Simulation summary

the product complex of the gas-phase ligand exchange MoBr4 + SiH2I2 → MoBr3I + SiH2BrI, triplet by r2SCAN-D4//ωB97X-D3(BJ) (remark: not checked against measurements) => enthalpy at 298 K relative to the separated reactants -9.5 kJ/mol
the reactant complex of the gas-phase protolysis Ga(CH3O)2(CH3) + CH3OH → Ga(CH3O)3 + CH4, singlet by PW6B95-D3(BJ)//ωB97X-D3(BJ) (remark: not checked against measurements) => enthalpy at 298 K relative to the separated reactants -60.8 kJ/mol
reactant complex of the gas-phase protolysis Pt(CH3)2(cod) + CH3CH2OH → Pt(CH3CH2O)(CH3)(cod) + CH4, singlet; cod: 1,5-cyclooctadiene by PW6B95-D3(BJ)//ωB97X-D3(BJ) (remark: not checked against measurements) => enthalpy at 298 K relative to the separated reactants -27.0 kJ/mol
the product complex of the gas-phase ligand exchange TaF5 + In(CH3)3 → Ta(CH3)F4 + In(CH3)2F, singlet by PBE0-D3(BJ)//ωB97X-D3(BJ) (remark: not checked against measurements) => enthalpy at 298 K relative to the separated reactants -98.8 kJ/mol